Simulation summary

At the GGA-PBEsol level, potassium trisulfide (Cmc21) (+3% biaxial strain in the (001) plane) shows a first-shell K bond distance (max.) of 3.606 Å and a perpendicular strain ε_⊥ along the (001) normal of -1.880 %.
According to GGA-PBEsol, K2CoTiO4 (Pmm2) (at 4 GPa) has a first-shell K bond distance (max.) of 3.028 Å and a volumetric change of -3.737 %.
According to GGA-PBEsol, KH2PO3S (Cm) (+1% biaxial strain in the (100) plane) has a first-shell K bond distance (max.) of 3.085 Å and a perpendicular strain ε_⊥ along the (100) normal of -0.942 %.
According to GGA-PBEsol, RbKS3 (Cmc21) has a first-shell K bond distance (max.) of 3.678 Å.
According to GGA-PBEsol, KInP2S7 (C2) (-0.75% biaxial strain in the (001) plane) has a first-shell K bond distance (max.) of 3.501 Å and a perpendicular strain ε_⊥ along the (001) normal of 0.652 %.
According to GGA-PBE, KAu3S2 (C2/m) (-1.5% biaxial strain in the (001) plane) has a first-shell K bond distance (max.) of 3.515 Å.
At the GGA-PBE level, KLuAg8Sb4 (C2/m) (at 4.5 GPa) shows a first-shell K bond distance (max.) of 3.822 Å and a volumetric change of -7.096 %.
According to GGA-PBE, K5RbS6 (Amm2) has a first-shell K bond distance (max.) of 3.356 Å.
According to GGA-PBE, KMnS2 (C2/c) (+1.6% uniaxial strain along [100]) has a first-shell K bond distance (max.) of 3.540 Å and an average lateral strain of -0.433 %.
At the GGA-PBEsol level, K2Te3 (Pnma) (+1.5% biaxial strain in the (001) plane) shows a first-shell K bond distance (max.) of 3.874 Å and a perpendicular strain ε_⊥ along the (001) normal of -1.406 %.